Calculated properties

DFT (r2SCAN) run on low-density amorphous InGaZnO4 (5.24 g/cm³), Ga atom (bonded to 4 O at 1.80 to 1.92 Å), defect-free, melt-quenched sample 8 (remark: such values missed their lab check; a learned potential made the glass) finished: quadrupole coupling C_Q of ⁷¹Ga = -18.6 MHz, field-gradient asymmetry η = 0.68
harmonic transition-state theory on rev-vdW-DF2 run on the reaction SiHN(CH3)2* → SiN(CH3)2* + H* on Si-terminated C49-TiSi2(021) (axes a < c < b) (remark: this method missed its lab check on barriers) finished: log10 of the forward rate constant in s⁻¹ (200 °C) = 11.1, log10 of the forward rate constant in s⁻¹ (300 °C) = 11.8, log10 of the forward rate constant in s⁻¹ (400 °C) = 12.2, log10 of the backward rate constant in s⁻¹ (300 °C, per site at unit coverages) = 7.1